First-principles data

Formula  Case  Functional  Remark  Result
unmodified copper (100)  ordered monolayer of the thiol C12H26S (R-SH → RS* + ½ H2, R = dodecyl), 1-molecule cell, 3.94 molecules/nm²  rev-vdW-DF2  without the metal adatoms that real thiolates bind  no. of gauche bonds in tails 0 per cell; mean count of surface attachment bonds 4 per molecule; average adsorbate–substrate bond length d(S–Cu) 2.39 Å
α-Al2O3 (surface orientation (0001), no adsorbates)  ordered monolayer of the sulfonic acid C8H18O3S (R-SO3H → RSO3* + H*, R = octyl, H* on a surface anion), 2-molecule cell, 3.41 molecules/nm²  rev-vdW-DF2  -  no. of gauche bonds in tails 0 per cell; mean count of surface attachment bonds 1.5 per molecule; average adsorbate–substrate bond length d(O–Al) 1.83 Å
unmodified cobalt (0001)  ordered monolayer of the alkyne C14H26 (R-C≡CH → RCC* + ½ H2, R = dodecyl), 1-molecule cell, 4.76 molecules/nm²  rev-vdW-DF2  -  no. of gauche bonds in tails 0 per cell; mean count of surface attachment bonds 6 per molecule; average adsorbate–substrate bond length d(C–Co) 2.00 Å
bare (-111) surface of the monoclinic polymorph of ZrO2  ordered monolayer of the phosphonic acid C11H25O3P (R-PO(OH)2 → RPO3H* + H*, R = undecyl, H* on a surface anion), 1-molecule cell, 2.25 molecules/nm²  rev-vdW-DF2  protons moved, so the layer isn't quite the equation's product  no. of gauche bonds in tails 0 per cell; mean count of surface attachment bonds 3 per molecule; average adsorbate–substrate bond length d(O–Zr) 2.18 Å
unmodified tungsten (110)  ordered monolayer of the thiol C6H5F9S (R-SH → RS* + ½ H2, R = 1H,1H,2H,2H-perfluorohexyl), 1-molecule cell, 3.54 molecules/nm²  rev-vdW-DF2  -  no. of gauche bonds in tails 0 per cell; mean count of surface attachment bonds 4 per molecule; average adsorbate–substrate bond length d(S–W) 2.63 Å
TiO2(101) (anatase, clean surface)  ordered monolayer of the thiol C8H18S (R-SH → RS* + H*, R = octyl, H* on a surface anion), 1-molecule cell, 2.58 molecules/nm²  rev-vdW-DF2  protons moved, so the layer isn't quite the equation's product  no. of gauche bonds in tails 0 per cell; mean count of surface attachment bonds 1 per molecule; S–Ti adsorption bond length (S of the molecule, Ti of the surface) 2.70 Å
bare (001) surface of the monoclinic polymorph of HfO2  ordered monolayer of the thiol C11H24OS (R-SH → RS* + H*, R = 11-hydroxyundecyl, H* on a surface anion), 1-molecule cell, 3.79 molecules/nm²  rev-vdW-DF2  -  no. of gauche bonds in tails 0 per cell; mean count of surface attachment bonds 2 per molecule; average adsorbate–substrate bond length d(S–Hf) 2.79 Å
α-cristobalite SiO2(101) with 4.9 single silanols per nm²  ordered monolayer of the aminosilane C16H34F3NSi (O-H* + R-SiMe2(NMe2) → O-SiMe2R* + HNMe2, R = 12,12,12-trifluorododecyl), 2.45 molecules per nm², 2 per cell  rev-vdW-DF2  -  no. of gauche bonds in tails 0 per cell; mean count of surface attachment bonds 1 per molecule; average adsorbate–substrate bond length d(Si–O) 1.69 Å
bare Mo(110)  ordered monolayer of the thiol C6H5F9S (R-SH → RS* + ½ H2, R = 1H,1H,2H,2H-perfluorohexyl), 2.38 molecules per nm², 1 per cell  rev-vdW-DF2  -  no. of gauche bonds in tails 0 per cell; mean count of surface attachment bonds 3 per molecule; average adsorbate–substrate bond length d(S–Mo) 2.44 Å
bare (001) surface of the monoclinic polymorph of WO3  ordered monolayer of the carboxylic acid C12H24O2 (R-COOH → RCOO* + H*, R = undecyl, H* on a surface anion), 2-molecule cell, 3.69 molecules/nm²  rev-vdW-DF2  protons moved, so the layer isn't quite the equation's product  no. of gauche bonds in tails 0 per cell; mean count of surface attachment bonds 1 per molecule; average adsorbate–substrate bond length d(O–W) 2.24 Å